| compound | symmetry | system | method | remark | result |
|---|---|---|---|---|---|
| Sr2Ir3CuGe4 | #21 | Al_Ge defect (site 1 of 3), 1 in every 12 substituted | r2SCAN meta-GGA | - | lattice constant a 6.077 Å; lattice constant b 6.081 Å; lattice constant c 10.21 Å; mean distance from the doped site to its 4 nearest neighbours 2.523 Å; change in volume per atom -0.160 % |
| ordered AlP0.4As0.2Sb0.4 | #44 | (100) facet, 8.2 Å thick film | HISS+SOC | - | calculated band gap 1.9 eV |
| Ti3Co2Al3 | #189 | Ti_Co (q = 0) defect, supercell size: 24 atoms, reference: pure elements | WC | doubtful: it includes the strain energy of another functional's geometry | formation energy 2.2 eV |
| ScCoP | #62 | (010) facet, 7.4 Å thick film | DFT (PBEsol) | - | work function 4.0 eV |
| Nb3Mo | #225 | V_Mo (q = 0) defect, supercell size: 32 atoms, chemical potential limit: Mo-rich | r2SCAN meta-GGA | - | formation energy 3.5 eV |
| In2GaAl3Sb6 | #25 | - | DD-RSH-CAM | - | calculated widest gap near the Fermi level 1.096 eV; calculated gap between filled and empty levels 1.096 eV |
| Pd3Ni3Ag2Sn4 | #10 | V_Ag (q = 0) defect (site 2 of 2), 24-atom supercell | DFT (PBEsol) | - | density of states within about 0.4 eV of the Fermi level 0.421 states/eV per atom |
| Cu3AsS4 | #121 | Se_As defect, 1 in every 4 substituted | AM05 | doubtful: it includes the strain energy of another functional's geometry | substitution energy 1.3 eV |